Computed values

When the (111) γ′-Co3Ta surface (4.1 Å thick film) is calculated with DFT (r2SCAN), the E_vac − EF is 4.77 eV.